Crystal	Symmetry	Method	Density of states effective mass for electrons [m_e]	Conduction band effective density of states N_c at 300 K [cm^-3]	Spacing of the two lowest CBs [eV]	Effective mass of holes [m_e]	Valence band DOS mass [m_e]	Effective DOS N_v (T = 300 K) [cm^-3]
LiCsCl2F8	#12	r2SCAN	8.6	6.3e+20	0.02	11	8.8	6.6e+20